Calculated properties

- IrBiSb(100) surface in P21/c, No. 14, film thickness 6.1 Å: rev-vdW-DF2 (remark: doubtful: it includes the strain energy of another functional's geometry) surface energy 0.97 J/m2
- MgAgBi(110) surface in F-43m, No. 216, film thickness 7.0 Å: HSE06 work function 4.13 eV
- Ag3Pd3InSb in Imm2, No. 44: PET-OMAD-S (machine-learned potential) energy of formation -0.21 eV/atom
- BaSrPt4GeSb3 in I212121, No. 24: PBEsol density of states within about 0.4 eV of the Fermi level 0.482 states/eV per atom
- Ge11C(100) surface in C2, No. 5, film thickness 8.1 Å: HSE06 calculated band gap 0.00 eV
- MoVPt2Se8 in P2, No. 3: rev-vdW-DF2 density of states within about 0.4 eV of the Fermi level 0.416 states/eV per atom, spin polarisation near the Fermi level -8.19 %, largest spin moment on one atom 0.613 μB
- WTiO4(110) surface in I41md, No. 109, film thickness 4.7 Å: HSE12 (remark: doubtful) calculated band gap 0.24 eV
- Pd6AuIn8 in R-3, No. 148, neutral Au-on-Pd antisite defect (Au(Pd)), 30-atom cell, μ_i = μ_i(pure element): r2SCAN+SOC (remark: doubtful: it includes the strain energy of another functional's geometry) defect formation energy 0.54 eV
- VW5N6 in P-6m2: LDA+U density of states within about 0.4 eV of the Fermi level 0.494 states/eV per atom
- MgAg2SnTe3Se in Cm, No. 8: SevenNet-l3i5 (machine-learned potential) volume 32.9 Å³/atom
- Pd7Ag2 in P-31m, No. 162: r2SCAN density of states within about 0.2 eV of the Fermi level 1.270 states/eV per atom
- Sr2Cu(110) surface in I4/mmm, No. 139, film thickness 8.0 Å: LDA density of states within about 0.2 eV of the Fermi level 1.076 states/eV per atom
- Nb2Rh3Zn in P4/mmm, No. 123: r2SCAN lattice constant a 2.902 Å, lattice constant c 10.62 Å, density 10.40 g/cm³, mean distance to the nearest neighbour 2.680 Å, shortest distance between two atoms 2.610 Å
- ordered AlP0.5As0.25Sb0.25 in Amm2, No. 38, Te incorporated on the As sublattice (Te(As)), site fraction 1/6: GAM calculated widest gap near the Fermi level 0.682 eV, calculated gap between filled and empty levels 0.000 eV
- Zr3TaC2N2 in R-3m, No. 166: r2SCAN volume 12.0 Å³/atom
- Cu2HgSnSe2S2 in Fmm2, No. 42: r2SCAN energy of mixing from Cu2HgSnSe4 and Cu2HgSnS4 in the I-42m structure 5.849 meV/atom
- CrV2S4 in P-1, No. 2, I incorporated on the S sublattice (I(S)) (5-fold site), site fraction 1/16: mBEEF (remark: doubtful: it includes the strain energy of another functional's geometry) substitution energy 2.56 eV
- Pb3SnSe2Te2(010) surface in Cm, No. 8, film thickness 11.0 Å: r2SCAN+rVV10+SOC (remark: doubtful: it includes the strain energy of another functional's geometry) surface energy 0.44 J/m2
- SrMg5 in P4/mmm, K substituting for Sr, 1 in 9: r2SCAN lattice constant a 3.591 Å, lattice constant c 12.44 Å, mean distance from the doped site to its 12 nearest neighbours 3.631 Å, change in volume per atom 0.274 %
- BaSr2Pd in Cmcm, (001) surface, 10.4 Å film: MACE-MPA-0 (machine-learned potential) surface energy 0.25 J/m2
- LaPdGe2 in Cmcm, No. 63: PET-OMat-S (machine-learned potential) energy of formation -0.85 eV/atom
- HfCo3Al2 in P-3m1, No. 164, Ir incorporated on the Co sublattice (Ir(Co)) (next to 4 Al and 4 Hf), site fraction 1/18: LDA (remark: doubtful: it includes the strain energy of another functional's geometry) substitution energy -0.47 eV
- Ti3InN in C2/m: OFR2 density of states within about 0.2 eV of the Fermi level 0.653 states/eV per atom
- Tl2Cu2HfS4(010) surface in C2/m, No. 12, film thickness 5.6 Å: N12 ionization energy 4.35 eV